Calculated properties

Within transition-state theory on rev-vdW-DF2//r²SCAN+rVV10, tetrakis(dimethylamido)hafnium adsorbed on a full inhibitor layer of trichloro(propyl)silane (bound by Si(nPr)Cl3 → SiC3H7Cl2* + Cl*; 2.0 per nm²) on clean copper (111) surface (lateral cell area: 1.48 nm²) (remark: not checked against measurements; with estimated vibrations) is found to have a log10 k_des (k_des in s⁻¹) for desorption of the intact molecule at 150 °C of 12.8.

(1-ethyl-1,4-cyclohexadiene)(ethylbenzene)ruthenium adsorbed on a full inhibitor layer of pyridine (bound by pyridine → C5H4N* + ½ H2; 4.5 per nm²) on clean TiN(100) (lateral cell area: 1.78 nm²) was studied in transition-state theory on r²SCAN+rVV10 (remark: not checked against measurements; its electronic state is in doubt; with estimated vibrations), where its log10 k_des (k_des in s⁻¹) for desorption of the intact molecule at 150 °C equals 12.6.